First-principles data

formula; symmetry; case; theory; remark; result
gaseous SnCl4(OMe2); -; name: tetrachloro(dimethyl ether)tin; binary-encounter-Bethe (BEB) theory on G0W0 levels//ωB97X-D3(BJ); not checked against measurements; electron energy at the ionization cross section maximum 70 eV
amorphous In-Ga mixed oxide with a molar In-to-Ga ratio of 3:1; -; "O atom (bonded to 4 In; 3.66 Å from the defect) at interstitial H (charge -1; as a hydroxyl; nearest metals In at 2.5 Å, In at 2.6 Å, In at 2.8 Å, In at 3.0 Å and In at 3.3 Å)"; LAK on r2SCAN geometries; "such values missed their lab check; a learned potential made the glass; it may ionize in a larger cell; metals trap two of the electrons, and in HSE06 such forms are almost never as stable as charge +1"; C_Q (e²qQ/h) of ¹⁷O 0.99 MHz
4H-SiC; P63mc; Al on Si's site next to P on Si's site, 4H polytype, charge 0, on the Si site with 4 C at 1.88 to 1.89 Å, atom: P with 4 C at 1.77 to 1.83 Å, part of the defect; PBEsol ΔSCF on r2SCAN geometries; such values missed their lab check, which had only other elements; P 2p core-level binding energy shift relative to substitutional P on the Si site in charge state +1 -0.48 eV
amorphous In-Zn oxide (In:Zn = 1:3); -; "O atom (bonded to 1 In and 3 Zn; 2.99 Å from the defect) at an O vacancy holding one H (charge -1; as H on metal; the missing O was bonded to 2 In and 2 Zn; nearest metals Zn at 2.1 Å, In at 2.2 Å, In at 2.3 Å, Zn at 2.8 Å and Zn at 3.0 Å)"; HSE06 on r2SCAN geometries; "such values missed their lab check; a learned potential made the glass; it may ionize in a larger cell; metals trap two of the electrons, and in HSE06 such forms are almost never as stable as charge +1"; C_Q (e²qQ/h) of ¹⁷O -2.39 MHz